First-principles data

La5As2Te (I4/mcm, #140) / PBE / ΔHf: -1.11 eV per atom
Ce3Ga5 (Cmcm) / PBE / ΔHf: -0.57 eV per atom
Hg3Ga6S11 (P1, #1) / PBEsol / ΔHf: -0.54 eV per atom
Cu3O4 (Imma) / r2SCAN / ΔHf: -0.62 eV per atom
LaCuOTe (lanthanum copper oxytelluride) (P4/nmm, #129) / r²SCAN+rVV10 / ΔHf: -2.11 eV per atom
Ca3NiMnO6 (R-3c, #167) / r2SCAN / ΔHf: -2.59 eV per atom
Nb4C3 (R-3m, #166) / r2SCAN / ΔHf: -0.65 eV per atom
Ni2(BO3)(CO3) (P2/c, #13) / r2SCAN / ΔHf: -1.58 eV per atom
SrFe(SO4)2 (P-1) / r²SCAN+U / ΔHf: -2.05 eV per atom
FeOF (iron oxyfluoride) (P31m, #157) / HSE06 / ΔHf: -2.11 eV per atom
CuCdFe4O8 (Cm, #8) / r²SCAN+U / ΔHf: -1.47 eV per atom
MoAl5BC3 (P3m1, #156) / r2SCAN / ΔHf: -0.12 eV per atom
Sc5Tl3 (P6_3/mcm, #193) / PBE / ΔHf: -0.27 eV per atom
Pb3O2Te (P21/m) / PBE / ΔHf: -0.85 eV per atom
Rb2Zn2O3 (C2/m, #12) / r2SCAN / ΔHf: -1.50 eV per atom
NbOsSi (Ima2, #46) / PBE / ΔHf: -0.56 eV per atom